Simulation summary

The V_O–Al_Zn pair in monoclinic Ga1 In1 O4 Zn1 [P2/m, No. 10] (ordered cation arrangement, at the O site with 2 Ga and 2 Zn nearest neighbours, mean distance 2.03 Å, net magnetization 1 μB in charge state +2 and 0 μB in charge state +1, metastable structure in charge state +2) was studied in HISS + one-dimensional multiphonon theory with HSE06 coupling (remark: one charge is never the lowest (negative U); the pair isn't bound at some charges; near or past the s-wave limit, so it only shows fast capture; such values missed their lab check badly, and real capture can be far faster), where its direct non-radiative multiphonon capture cross-section for electrons at 300 K, defect initially in charge state +2 equals 1.4e-12 cm².
isolated silver adatom on an unsupported phosphorene monolayer was studied in rev-vdW-DF2 (remark: not checked against measurements), where its binding energy of the free neutral atom to the sheet (positive if bound) equals 1.34 eV.
the gas-phase reaction Ti(hmds)(OMe)3 → Ti(OMe)3 + hmds (hmds: bis(trimethylsilyl)amido) was studied in a collision-limit estimate on r2SCAN-D4//PBE0-D3(BJ) (remark: not checked against measurements), where its upper bound on log10(k∞/s⁻¹) at 200 °C equals -18.1, its upper bound on log10(k∞/s⁻¹) at 300 °C equals -10.9 and its upper bound on log10(k∞/s⁻¹) at 400 °C equals -5.9.
A C atom (in C2H5; bonded to 2 H and C, and to Ir of the surface) of reacted ZnEt2 (split into C2H5Zn (on Ir) and C2H5 (on Ir)) on bare Ir(111) slab (adsorbed at a surface density of 0.98 × 10¹⁴ per cm²) was studied in RPBE ΔSCF on r2SCAN+rVV10 geometries (remark: not checked against measurements; other products may be lower), where its core-level C 1s binding-energy shift (relative to C bonded to 2 H, C and Zn in gaseous ZnEt2, after adding the adsorbate-free surface's work function) equals -1.13 eV.
Within B3LYP-D4/C-PCM, the first intermediate on the reaction path for Si–Ge cleavage by OH⁻(aq) in SiGe modeled as the Si(OH)3-GeH3 cluster (3 further explicit waters, etchant at 1 mol/L, associative path; at this point: adduct) is found to have a length of the Si–Ge bond to the leaving group of 2.521 Å.
Within rev-vdW-DF2, the step MoCl5* + B* → MoCl4* + BCl* on Mo(110) with a preadsorbed B coverage of 23.2 nm⁻² (simulation cell of 1.12 nm² in the surface plane) (remark: this method missed its lab check on clean surfaces' barriers; the barrier may be too low, as DFT didn't follow the whole path; DFT didn't follow the whole path) is found to have a reaction barrier referenced to the separately adsorbed reactants of 0.40 eV.
The point defect O_C in 3C-SiC [F-43m, No. 216] (net charge: +1, unpaired electrons: 1) was studied in HSE06, where its separation between the oxygen atom and each of its 4 nearest silicon atoms equals 2.00 Å and its O–Si bond-stretching stiffness for each of the 4 Si atoms closest to O equals -2.7 eV/Å².
Within r2SCAN+rVV10, benzene adsorbed on dried amorphous SiO2, with strained, exposed Si and 1.4 free OH per nm² (coverage 0.69 per nm², intact) (remark: one small patch, and a learned potential made the glass; the surface is metastable, as it has a lower form) is found to have a nearest nonbonded approach of adsorbate C to surface H of 2.24 Å.